Calculated properties

At the BEEF-vdW on rescaled rev-vdW-DF2 geometries level, outward C diffusion at the N-terminated (10-11) surface of ε-TaN (C coverage 1.2 nm⁻², lowest-energy subsurface site (depth ≤ 2.15 Å) → lowest-energy adsorption site) (remark: not checked against measurements; a host atom moved far off its site; metastable, as a structure with a displaced host atom lies lower) shows an effective barrier for the overall process, ZPE not included of 1.16 eV. According to DD-RSH-CAM, a tungsten substitutional on aluminum in cubic indium aluminum arsenide (InAl<sub>3</sub>As<sub>4</sub>) (P-43m) (alloy with an ordered atomic arrangement) has a shortest W–As separation, defect charge 0 of 2.51 Å, an off-center displacement of W (charge state 0) of 0.02 Å, a shortest W–As separation, defect charge -1 of 2.54 Å and an off-center displacement of W (charge state -1) of 0.00 Å.